| Compound | Symmetry | Functional | Density of electronic states g(E) within roughly 0.4 eV on either side of the Fermi level [states/eV per atom] |
|---|---|---|---|
| TaWAs2 | Pmn21 | vdW-DF2 | 0.410 |